1. RuCoSi$_2$ (space group P2$_1$): DFT (PBEsol) ⟨d⟩ from the Co site to its 13 NNs 2.598 Å